| Formula | Symmetry | Functional | Remark | E_mix (ref. YNi₄B and YCo₄B, both P6/mmm) [meV per atom] |
|---|---|---|---|---|
| YCoNi₃B | C222 | TPSS | doubtful: it includes the strain energy of another functional's geometry | 5.029 |